Computed values

formula; space group; theory; remark; energy of the lowest non-ferromagnetic order relative to the ferromagnetic state [meV per magnetic atom]
MgMn2MoO6; Pna21; r²SCAN+U; -; -19
BiCs4Cu6F22Sb; Pm; r²SCAN+U; the magnetic order is undecided; -21